Calculated properties

crystal; space group; case; theory; result
ZnHgSSe; Cc; -; GGA-PBEsol; "shear modulus (Hill average) 22.23 GPa; Young's modulus (Hill average) 59.67 GPa; highest zone-centre vibration of the computed cell 307.5 cm⁻¹; energy of mixing from Hg2SSe and Zn2SSe in the I-42d structure 7.092 meV/atom; Poisson's ratio (Hill average) 0.342; longitudinal speed of sound in a polycrystal 3.747 km/s"
Ta-W-Mo-Al compound TaWMo4Al2; R-3m; (11-20)-oriented surface, t_film = 6.6 Å; PET-MAD-S 1.6 (machine-learned potential); surface energy 2.53 J/m²
tellurobismuthite (bismuth(III) telluride); -; 2D sheet, 2 monolayers; r²SCAN+D3(BJ); hole mass (harmonic mean over directions) 4.813 m_e
beryllium silver tin sulfide BeAg2SnS4; I-4; (100)-oriented surface, t_film = 8.4 Å; GGA-PBEsol; surface energy 0.75 J/m²